OFR2 gives Al2Ge2Se3S (#42) a computed electronic band gap of 0.00 eV.
hybrid DFT (HSE06) gives ScCuO2 (C2/m) a computed electronic band gap of 3.63 eV. In the lab, ScCuO2 (phase not stated) shows an optical gap of 3.3 eV.
DFT (LDA) predicts that CuPdRuNb (#47) (on the lattice of NbRuNiCu) has a computed electronic band gap of 0.00 eV.
HISS predicts that Al2Ru3W (#123) (-2% biaxial strain in the (100) plane) has a computed electronic band gap of 0.00 eV.
hybrid DFT (HSE06) predicts that ScCsGeBr6 (#149) (at 2 GPa) has a computed electronic band gap of 3.43 eV.
DFT (r2SCAN) gives RuMo3CN (#5) a computed electronic band gap of 0.00 eV.
DFT (r2SCAN) gives MgZnO2 (P4/mmm) (+1.5% uniaxial strain along [110]) a computed electronic band gap of 2.23 eV. In experiments on Mg0.5Zn0.5O (alloy), the band gap is 4.5 eV (film).
DFT (LDA) gives Ca6Te2S3Se (#5) (on the lattice of Sr6Te2S3Se) a computed electronic band gap of 1.97 eV.
DFT-PBEsol gives AlIn4N5 (#119) (remark: doubtful: the gap is so narrow that the bands may be crossed or inverted) a computed electronic band gap of 0.07 eV.
hybrid DFT (HSE06) gives Al4InSb5 (#82) a computed electronic band gap of 1.72 eV.
rev-vdW-DF2 gives HgLaMg2P3 (#194) (-1.2% uniaxial strain along [11-20]) a computed electronic band gap of 0.00 eV.
SOGGA11-X gives ZnMgSe2 (#160) (+3% biaxial strain in the (0001) plane, other dimensions held) a computed electronic band gap of 4.15 eV.